Calculated properties

Within B2GP-PLYP-D3(BJ)//ωB97X-D3(BJ), gaseous CHF2CF2 (name: 1,1,2,2-tetrafluoroethyl radical) (remark: not checked against measurements) is found to have an ionisation energy (vertical) of 10.31 eV, an EA_v of 0.42 eV and a vertical detachment energy (VDE) of the anion of 2.54 eV.
surface-bound PO on aluminum-terminated RuAl(100) was studied in rev-vdW-DF2, where its smallest bond length between O of the adsorbate and Al of the surface equals 1.99 Å, its smallest bond length between P of the adsorbate and Al of the surface equals 2.34 Å, its smallest bond length between P of the adsorbate and Ru of the surface equals 2.80 Å and its internal O-P bond length of the adsorbate equals 1.76 Å.
An In atom (bonded to 5 O; 2.62 Å from the defect) at interstitial H (charge +1; as a hydroxyl; nearest metals Zn at 2.4 Å, Zn at 2.5 Å, Zn at 2.5 Å, Zn at 2.5 Å and In at 2.6 Å) in amorphous In-Zn oxide (In:Zn = 1:3) was studied in HSE06 on r2SCAN geometries (remark: such values missed their lab check, which had only other elements; a learned potential made the glass), where its ¹¹⁵In quadrupole coupling C_Q (eQV_zz/h) equals 239 MHz.
Within DFT (PBEsol), tantalum at the coincidence interface joining Ru(0001) to β-Si3N4(0001) (one solute atom per 1.58 nm², matched at 25:3 surface cells, rotated by 30°, Si3N4 strained by 2.6% and 2.6%) (remark: the same calculation in r2SCAN missed its lab check; an idealized interface, with no sites tried inside the Si3N4) is found to have a Rice-Wang ΔW_sep per solute, solute retained on the cleaved Ru surface (< 0 embrittling) of 0.63 eV.